Q: What does GGA-PBEsol give for the band of the antisymmetric Si-O stretch of O bonded to two Si (one mode per cell) at the reacting site before the step O-SiMe3* + AlMe3 → O-AlMe2* + SiMe4 (earlier: SiMe3(NMe2) binds at O-H and loses NMe2 as HNMe2) on hydroxylated α-cristobalite SiO2(101) (single silanols, 4.9 OH/nm²) (1.6 nm² cell) (remark: such values missed their lab check in r2SCAN+rVV10)?
A: The harm. freq. is 1056 cm-1.